Simulation summary

1. the sublimation 1/2 Al2(NHtBu)2Cl4(s) → AlC4Cl2H10N(g), molecular crystal, space group P21/c, 2 formula units per primitive cell, hypothetical packing copied from the Ga analogue: rev-vdW-DF2 (remark: this method missed its lab check on differences between like compounds) ZPE(gas) − ZPE(crystal) -5.5 kJ mol⁻¹
2. sublimation 1/2 Ga2(C7H13N2)2(Me)4(s) → GaC9H19N2(g) (C7H13N2 has SMILES CC(C)[N-]C1=NCCC1), molecular crystal, space group P21/c, 2 formula units per primitive cell, hypothetical packing copied from the Al analogue: rev-vdW-DF2 (remark: this method missed its lab check on differences between like compounds) ZPE(gas) − ZPE(crystal) -8.4 kJ mol⁻¹
3. sublimation 1/2 Zn2(C10H24N3O)2(Et)2(s) → ZnC12H29N3O(g) (C10H24N3O has SMILES CN(C)CC([O-])(CN(C)C)CN(C)C), molecular crystal, space group P-1, 1 formula unit per primitive cell: rev-vdW-DF2 (remark: this method missed its lab check on differences between like compounds) ZPE(gas) − ZPE(crystal) -3.6 kJ mol⁻¹
4. solid Fe(C4H6)(CO)3 (C4H6 has SMILES C=CC=C), molecular crystal, space group P212121: rev-vdW-DF2 (remark: this method missed its lab check on differences between like compounds) ZPE(gas) − ZPE(crystal) -3.1 kJ mol⁻¹
5. solid Mo(C5H12N2S)(CO)5 (C5H12N2S has SMILES CN(C)C(=S)N(C)C), molecular crystal, space group P21/c, 4 formula units per primitive cell: rev-vdW-DF2 (remark: this method missed its lab check on differences between like compounds) ZPE(gas) − ZPE(crystal) -5.3 kJ mol⁻¹
6. sublimation 1/2 Ga2(C6H12NO)2(Me)4(s) → GaC8H18NO(g) (C6H12NO has SMILES CC([O-])=NC(C)(C)C), molecular crystal, space group P-1, hypothetical packing copied from the Al analogue: rev-vdW-DF2 (remark: this method missed its lab check on differences between like compounds; a free molecule has an imaginary mode) ZPE(gas) − ZPE(crystal) -3.3 kJ mol⁻¹
7. solid W(C2H4)2(CO)4, molecular crystal, space group Aea2, 2 formula units per primitive cell: rev-vdW-DF2 (remark: this method missed its lab check on differences between like compounds) ZPE(gas) − ZPE(crystal) -3.7 kJ mol⁻¹
8. sublimation 1/2 Cu2(C10H17N2)2(s) → CuC10H17N2(g) (C10H17N2 has SMILES CC1(C)CC2CC(C)(C)[N-]C2=N1), molecular crystal, space group Pbca, 4 formula units per primitive cell: rev-vdW-DF2 (remark: this method missed its lab check on differences between like compounds) ZPE(gas) − ZPE(crystal) -6.3 kJ mol⁻¹
9. solid C6H18SSi2 (SMILES C[Si](C)(C)S[Si](C)(C)C), molecular crystal, space group C2/c, 2 formula units per primitive cell: rev-vdW-DF2 (remark: this method missed its lab check on differences between like compounds) ZPE(gas) − ZPE(crystal) -2.9 kJ mol⁻¹
10. solid Rh(cod)(C5H5), molecular crystal, space group P21/c, 4 formula units per primitive cell, hypothetical packing copied from the Co analogue: rev-vdW-DF2 (remark: this method missed its lab check on differences between like compounds) ZPE(gas) − ZPE(crystal) -2.6 kJ mol⁻¹
11. sublimation 1/2 Al2(C4H10NO)2(Me)4(s) → AlC6H16NO(g) (C4H10NO has SMILES CNCCC[O-]), molecular crystal, space group P21/c, 2 formula units per primitive cell: rev-vdW-DF2 (remark: this method missed its lab check on differences between like compounds) ZPE(gas) − ZPE(crystal) -6.4 kJ mol⁻¹
12. solid Co(C6H10)(C5H5) (C6H10 has SMILES C=C(C)C(=C)C), molecular crystal, space group P21/c, 4 formula units per primitive cell: rev-vdW-DF2 (remark: this method missed its lab check on differences between like compounds) ZPE(gas) − ZPE(crystal) -3.5 kJ mol⁻¹
13. solid Zn(C11H25NPSe)2 (C11H25NPSe has SMILES CC(C)N=P([Se-])(C(C)(C)C)C(C)(C)C), molecular crystal, space group P21: rev-vdW-DF2 (remark: this method missed its lab check on differences between like compounds) ZPE(gas) − ZPE(crystal) 0.0 kJ mol⁻¹
14. the sublimation 1/2 In2(C6H12NO)2(Me)4(s) → InC8H18NO(g) (C6H12NO has SMILES CC([O-])=NC(C)(C)C), molecular crystal, space group P-1, hypothetical packing copied from the Al analogue: rev-vdW-DF2 (remark: this method missed its lab check on differences between like compounds) ZPE(gas) − ZPE(crystal) -3.4 kJ mol⁻¹
15. solid Pb(Me)4, molecular crystal, space group Pa-3, 8 formula units per primitive cell: rev-vdW-DF2 (remark: this method missed its lab check on differences between like compounds; the crystal has an imaginary mode) ZPE(gas) − ZPE(crystal) -4.7 kJ mol⁻¹
16. solid Lu(C5H5)3, molecular crystal, space group P212121, 4 formula units per primitive cell, hypothetical packing copied from the Yb analogue: rev-vdW-DF2 (remark: this method missed its lab check on differences between like compounds) ZPE(gas) − ZPE(crystal) -3.7 kJ mol⁻¹
17. V(C$_{5}$H$_{5}$)$_{2}$ crystal, molecular crystal, space group P21/c, 2 formula units per primitive cell: rev-vdW-DF2 (remark: this method missed its lab check on differences between like compounds) ZPE(gas) − ZPE(crystal) -3.2 kJ mol⁻¹
18. the sublimation Nb4F20(s) → Nb4F20(g), molecular crystal, space group C2/m, 1 formula unit per primitive cell: rev-vdW-DF2 (remark: this method missed its lab check on differences between like compounds) ZPE(gas) − ZPE(crystal) -4.2 kJ mol⁻¹
19. solid In(Me)3, molecular crystal, space group R3: rev-vdW-DF2 (remark: this method missed its lab check on differences between like compounds) ZPE(gas) − ZPE(crystal) -5.4 kJ mol⁻¹
20. process 1/2 Nb$_{2}$Cl$_{10}$ (solid) → NbCl$_{5}$ (gas), molecular crystal, space group C2/m, 3 formula units per primitive cell: rev-vdW-DF2 (remark: this method missed its lab check on differences between like compounds) ZPE(gas) − ZPE(crystal) -2.4 kJ mol⁻¹